monoclinic RbCsSb₂S₄ [C2, No. 5], (100) surface plane, slab thickness = 11.8 Å | DFT-PBEsol | EA: 2.89 eV
orthorhombic AgCuRu₆Ti₈ [Fmm2, No. 42] | PET-OMat-S (machine-learned potential) | VRH shear modulus G: 72.83 GPa | E_VRH: 192.3 GPa | maximum phonon frequency at Γ (simulation cell): 315.8 1/cm | enthalpy of mixing ΔH_mix from the Fmmm end members Ti₄Ru₃Cu and Ti₄Ru₃Ag: 0.489 meV atom⁻¹ | ν_VRH: 0.321 | speed of sound (longitudinal, polycrystalline): 5.842 km/s
cinnabar-type mercuric telluride | CAM-B3LYP | calculated width of the largest electronic gap close to EF: 3.886 eV | calculated highest occupied to lowest unoccupied eigenvalue gap: 3.886 eV; vs measured: HgTe (zincblende, F-43m): band gap 0.0 eV (298 K, zero-gap, direct)
Ca2Zn3 [P4/mbm], (100) surface, 14.1 Å film | DFT-PBEsol (remark: doubtful) | D(E) averaged from about 0.2 eV below to about 0.2 eV above EF: 0.671 states/eV per atom
monoclinic SnTl₂F₂Cl₄ [C2/m, No. 12], point defect Hg_Tl, 1 out of 8 | DFT-PBEsol | total magnetization of the cell: 0.999 μB | maximum atom-resolved spin moment: 0.366 μB
tetragonal GaCa₅Ge₂ [I4/mcm, No. 140], point defect In_Ga, 1 out of 4 | rMS-RPBEl (remark: doubtful: the average over energy may be far from the value at the Fermi level itself, and can even change the other way) | D(E) averaged from about 0.4 eV below to about 0.4 eV above EF: 0.591 states/eV per atom
tetragonal Bi₂CoLa₄ [I4/mmm, No. 139] | SOGGA (remark: doubtful: it includes the strain energy of another functional's geometry) | E_form: -0.64 eV atom⁻¹
Na2TlPS4 [I-42m], (100) surface, 14.1 Å film | HISS+SOC | E_vac − E_VBM: 6.63 eV
orthorhombic potassium cadmium trichloride [Imma, No. 74], point defect S_Cl (4-fold site), 1 out of 18 | DFT-r2SCAN (remark: doubtful) | calculated width of the largest electronic gap close to EF: 1.302 eV
monoclinic Ge₂TeSe₂S₄ [C2/m, No. 12] | DFT (LDA) | D(E) averaged from about 0.4 eV below to about 0.4 eV above EF: 0.146 states/eV per atom
Na5InO4 [Pmmn] | sX-LDA | calculated smallest direct gap: 2.943 eV
hexagonal Mo₃WSe₆Te₂ [P6̄m2, No. 187], point defect P_Te, 1 out of 6 | r²SCAN+D3(BJ) (remark: doubtful: the moment doesn't fit the electron count, so bands are partly filled on this k-mesh) | total magnetization of the cell: 0.873 μB | maximum atom-resolved spin moment: 0.131 μB
tetragonal Al₃Ga₄ZnSr₂ [P4̄m2, No. 115], neutral point defect V_Sr, 30-atom supercell, referenced to the pure elements | DFT-PBEsol | defect formation enthalpy ΔHf: 3.14 eV
Ru₅TaSi₄, (101) thin film, about 9 Å thick, orientation given in the ordered crystal's axes, with cobalt in place of the outermost ruthenium | DFT-r2SCAN (remark: doubtful) | E_vac − EF: 4.79 eV
B2 potassium fluoride, (110) surface plane, slab thickness = 13.5 Å | DFT (LDA) (remark: doubtful: it includes the strain energy of another functional's geometry) | γ_surf: 0.45 J/m²
TiSn2TaS8 [P2/m] | DFT (LDA) | D(E) averaged from about 0.4 eV below to about 0.4 eV above EF: 0.263 states/eV per atom
hexagonal ZnIrNb [P6̄2m, No. 189], point defect Mg_Zn, 1 out of 9 | DFT (LDA) (remark: doubtful: it includes the strain energy of another functional's geometry) | substitution energy E_sub: 0.46 eV
In3GaP3As [P3m1], neutral P vacancy (next to 4 In), 32-atom cell | DFT-HSE06 (remark: doubtful) | total magnetization of the cell: 0.500 μB | maximum atom-resolved spin moment: 0.057 μB
rhombohedral Zn₂AgBa [R3̄m, No. 166], (112̄0) surface plane, slab thickness = 9.0 Å | rev-vdW-DF2 | D(E) averaged from about 0.2 eV below to about 0.2 eV above EF: 0.684 states/eV per atom
HfNi3Zn2 [P-3m1], Cd substituting for Zn (next to 3 Hf, 8 Ni and 3 Zn), 1 in 12 | DFT-r2SCAN | D(E) averaged from about 0.4 eV below to about 0.4 eV above EF: 0.575 states/eV per atom
orthorhombic diiron phosphide [Pnma, No. 62], (001) surface plane, slab thickness = 12.9 Å | rMS-RPBEl | D(E) averaged from about 0.2 eV below to about 0.2 eV above EF: 0.637 states/eV per atom | spin polarisation of the electronic states near the Fermi level: -1.61 % | maximum atom-resolved spin moment: 2.524 μB
rhombohedral NaClF₂ [R3̄m, No. 166], (101̄0) surface plane, slab thickness = 7.5 Å | DFT-PBEsol | E_vac − E_VBM: 6.39 eV
hexagonal AlNbZrC [P6₃mc, No. 186] | PBEsol+DMFT | max. long-lived d moment (PM state): 0.000 μB | max. instantaneous d moment: 1.691 μB
orthorhombic CrPdO₄ [Cmmm, No. 65], (010) surface plane, slab thickness = 9.5 Å | TM | E_vac − EF: 6.28 eV
cubic GaNiMo₆ [Pm3̄, No. 200] | DFT-PBEsol | atomic volume: 14.5 A^3/atom
monoclinic Al₆GaAg₂ [C2/m, No. 12] | DFT-PBEsol | lowest optical phonon frequency at Γ (imaginary shown as negative): 41.59 1/cm
trigonal Sn₄CuAu₂Co [P3m1, No. 156] | PET-OMat-S (machine-learned potential) | lowest optical phonon frequency at Γ (imaginary shown as negative): 46.04 1/cm
CdSnS2 [P63mc], (11-20) surface, 9.9 Å film | HISS | calculated band gap: 2.38 eV
TaVMo [P4/nmm], (100) surface, 4.7 Å film | r²SCAN+SOC | E_vac − EF: 3.70 eV
Mn4Al13Si4 [I-4m2] | DFT-r2SCAN | lattice constant a: 7.584 Å | lattice parameter c: 10.73 Å
trigonal Sn₂S₃Te [P3m1, No. 156], point defect Br_S (site 3 of 6), 1 out of 18 | r²SCAN+D3(BJ) | substitution energy E_sub: 0.06 eV
rhombohedral Ge₃Si₆C [R3m, No. 160], (112̄0) surface plane, slab thickness = 7.5 Å | DFT-HSE06 (remark: doubtful: it includes the strain energy of another functional's geometry) | γ_surf: 1.02 J/m²